{"formula": "4H-SiC", "sg": "P63mc", "case": "Sc on Si's site next to a vacancy of C, on the hexagonal site of C and the quasi-cubic site of Si, net spin 0 μB at charge -1 and 1 μB at charge -2", "xc": "DD-r2SCAN", "remark": "the spin is unsure; a lower electronic state was found; such values missed their lab check", "vertical PL energy, conduction band electron captured by the defect at q = -1 [eV]": 0.22, "optical ionization energy (vertical) for electron detrapping from charge -2 [eV]": 1.21, "vertical emission energy for radiative capture of a hole by the defect in charge state -2 [eV]": 2.29, "E_abs for hole photoemission to the valence band from q = -1 (vertical) [eV]": 3.28}
{"formula": "ordered Hf0.5Zr0.5O2", "sg": "Pc, no. 7", "case": "C replacing O, O site, CN = 2 Hf + 2 Zr, ⟨d⟩ = 2.19 Å, M = 1 μB (q = +5) and 0 μB (q = +4)", "xc": "HISS", "remark": "it has rearranged away from the named sites; one charge is never the lowest (negative U); an unsure charge correction; a lower structure may be missing; the host also self-traps holes; such values missed their lab check", "vertical emission energy for radiative capture of a hole by the defect in charge state +4 [eV]": 0.63, "E_abs for hole photoemission to the valence band from q = +5 (vertical) [eV]": 4.02}